{"compound": "gaseous VOF2", "system": "name: difluorooxovanadium", "method": "ωB97X-D3(BJ)", "harmonic wave number ν̃ of vibration 1 of 6 in order of increasing energy [cm-1]": 58, "harmonic wave number ν̃ of vibration 2 of 6 in order of increasing energy [cm-1]": 197, "harmonic wave number ν̃ of vibration 3 of 6 in order of increasing energy [cm-1]": 284, "harmonic wave number ν̃ of vibration 4 of 6 in order of increasing energy [cm-1]": 679, "harmonic wave number ν̃ of vibration 5 of 6 in order of increasing energy [cm-1]": 790, "harmonic wave number ν̃ of vibration 6 of 6 in order of increasing energy [cm-1]": 1157}